Simulation summary

We ran r2SCAN molecular dynamics on the recoil ejection of GeCl from the surface of (2×1)-reconstructed Si0.5Ge0.5(100) surface with every dimer atom capped by a single Cl (kick along the outward normal to the group GeCl as a whole, which has 1 Ge-Ge and 2 Ge-Si bonds to the surface and whose Ge lies 2.07 Å below the highest atom, 1.22 nm² cell at 0 K, one trajectory after a recoil of 7.664 eV) and found that its Δz(GeCl, t = 156.27 fs) is 3.53 Å and its Δz(GeCl, t = 192.04 fs) is 4.02 Å.